AgLi4NBr2 (R-3m) was studied in DFT (PBEsol), where its elastic Debye temperature equals 271.9 K.
Within SCAN+rVV10, NaBaAs (F4̄3m, No. 216) is found to have a volume of 34.2 Å³/atom.